compound	symmetry	system	functional	result
ScV4Pt5	P4/m	-	PBEsol	theoretical density 14.14 g/cc; E_compound − E_competing phases 73 meV atom⁻¹; density of states at the Fermi level 1.09 per eV per atom
Sr4ZnO5	Pnma	-	r²SCAN	theoretical density 5.03 g/cc; E_compound − E_competing phases 73 meV atom⁻¹; cohesion energy 4.93 eV atom⁻¹
BaSrIn2Se5	Cc	-	r²SCAN	theoretical density 4.75 g/cc; E_compound − E_competing phases 91 meV atom⁻¹; cohesion energy 3.79 eV atom⁻¹
MgCoGeH	P4/nmm	no spin	r²SCAN	theoretical density 5.22 g/cc; cohesion energy 3.20 eV atom⁻¹; density of states at the Fermi level 0.27 per eV per atom
RbSiNH4F14	I-4	-	r²SCAN	theoretical density 2.54 g/cc; E_compound − E_competing phases 25 meV atom⁻¹; cohesion energy 3.40 eV atom⁻¹
Cu15O12(AsO4)2	C2/m	-	r²SCAN	theoretical density 5.94 g/cc; E_compound − E_competing phases 33 meV atom⁻¹; cohesion energy 4.11 eV atom⁻¹
Cu7Ga4	Pmm2	no spin	r²SCAN	theoretical density 8.33 g/cc; cohesion energy 3.60 eV atom⁻¹; density of states at the Fermi level 0.20 per eV per atom
GaO	P21/c	no spin	r²SCAN	theoretical density 4.47 g/cc; cohesion energy 4.56 eV atom⁻¹